Simulation summary

HfTi4Al2N7 in R3m by DFT (PBE) → mean atomic volume 9.6 Å³/atom